Simulation summary

crystal & method & result \\
\hline
cubic LaRu₂(100)/hexagonal GaN(112̄0) & r2SCAN+rVV10 & shortest interatomic distance across the interface 1.95 Å; interface dipole -1.48 eV \\
cubic Au(111)/rhombohedral GeTe(112̄0) & r2SCAN+rVV10 & shortest interatomic distance across the interface 2.54 Å; interface dipole 0.64 eV \\
P-6m2 NbN(10-10) on P212121 As2O5(100) & r2SCAN+rVV10 & shortest interatomic distance across the interface 1.96 Å; interface dipole -0.34 eV \\
cubic TaIr₃(100)/TiO₂(112) [I4₁/amd] & r2SCAN+rVV10 & shortest interatomic distance across the interface 1.88 Å; interface dipole -0.81 eV \\
cubic ZrC(100)/cubic SrS(100) & r2SCAN+rVV10 & shortest interatomic distance across the interface 2.84 Å; interface dipole 0.79 eV \\
cubic PdCu₃(110)/cubic NaI(110) & r2SCAN+rVV10 & shortest interatomic distance across the interface 2.66 Å; interface dipole 0.82 eV \\
cubic TiC(100)/trigonal Te(101̄0) & r2SCAN+rVV10 & shortest interatomic distance across the interface 2.56 Å; interface dipole -0.14 eV \\
cubic Ni(100)/cubic CsH(100) & r2SCAN+rVV10 & shortest interatomic distance across the interface 1.65 Å; interface dipole 4.53 eV \\
tetragonal TaO₂(110)/tetragonal InGaAs₂(100) [zincblende (110)] & r2SCAN+rVV10 & shortest interatomic distance across the interface 1.91 Å; interface dipole -0.42 eV \\
P63/mmc Ti2AlC(0001) on Ia-3 AgSbF6(110) & r2SCAN+rVV10 & shortest interatomic distance across the interface 2.08 Å; interface dipole -1.01 eV \\
cubic BaMoO₃(100)/cubic InAs(100) & r2SCAN+rVV10 & shortest interatomic distance across the interface 2.50 Å; interface dipole -1.27 eV \\
cubic TbTe(100)/orthorhombic Pd₇Se₄(010) & r2SCAN+rVV10 & shortest interatomic distance across the interface 2.63 Å \\
cubic CoAl(100)/tetragonal ZnAl₂Te₄(100) & r2SCAN+rVV10 & shortest interatomic distance across the interface 2.31 Å; interface dipole -1.40 eV \\
tetragonal TaRu(101)/cubic ZrO₂(111) & r2SCAN+rVV10 & shortest interatomic distance across the interface 1.98 Å; interface dipole 0.49 eV \\
Fd-3m PrMg2(111) on I41/amd GdVO4(110) & r2SCAN+rVV10 & shortest interatomic distance across the interface 2.06 Å; interface dipole -1.35 eV \\
hexagonal Be(0001)/rhombohedral IrF₃(0001) & r2SCAN+rVV10 & shortest interatomic distance across the interface 1.49 Å; interface dipole 0.01 eV \\